Simulation summary

| formula | symmetry | theory | remark | result |
|---|---|---|---|---|
| tetragonal RhPdZnAl | P4mm | HISS | without LO-TO splitting | highest optical phonon frequency at Γ 342 cm⁻¹ |
| delafossite copper(I) aluminate | R-3m | r²SCAN0 | - | calculated band gap 4.51 eV |
| cubic aluminium monotelluride | Fm-3m | LDA | - | density of electronic states g(E) within roughly 0.2 eV on either side of the Fermi level 0.434 states/eV per atom; avg. Fermi velocity v_F 10.08 10⁵ m/s |
| tetragonal AuPd₂In | P4/mmm | r2SCAN | - | incompressibility 156 GPa |